1. GeO$_2$ (I4$_1$/amd): r2SCAN relative energy (rutile phase = 0) 83.06 meV atom⁻¹
2. alpha-quartz SiO$_2$: rSCAN (remark: doubtful: it includes the strain energy of another functional's geometry) relative energy (rutile phase = 0) -123.7 meV atom⁻¹